RPBE on r²SCAN+rVV10 geometries run on short-circuited Pt(111)/wurtzite Al₀.₆₇Sc₀.₃₃N(0001)/Pt(111) capacitor, 8-cation-plane film, zigzag-chain ordered alloy, fcc Pt electrodes strained in-plane to match the film, sharp interfaces, single domain, Ta monolayer in place of the interfacial Pt plane of the top electrode, P directed toward the top interface (remark: not checked against measurements; an electrode reconstructed) finished: shift of the top interface's electron barrier from the unmodified interface's = -0.35 eV
LDA on r²SCAN+rVV10 geometries run on ferroelectric o-phase (Pca21) Hf₀.₅Zr₀.₅O₂ (001) layer between two grounded Ti-terminated TiN (111) contacts, film 8 cation planes thick, ordered alloy, rock-salt TiN strained in-plane to the film, abrupt one-domain model, polarization measured against cubic fluorite, Ru-for-metal substitution in the electrode's first plane at the top interface, polarization toward the top interface (remark: not checked against measurements; the reference film became distorted at an interface) finished: shift of the top interface's electron barrier from the unmodified interface's = 2.03 eV
RPBE on r²SCAN+rVV10 geometries run on zero-bias MIM junction of FE Hf₀.₅Zr₀.₅O₂(111) (Pca2_1) with Ru(0001) on both sides, thickness 6 cation planes, ordered alloy, hcp Ru electrodes strained onto the film, abrupt single-domain, P with respect to cubic fluorite, top interface with its first electrode layer replaced by Ta, P directed toward the top (remark: not checked against measurements; the film became distorted at an interface) finished: shift of the top interface's electron barrier from the unmodified interface's = -0.73 eV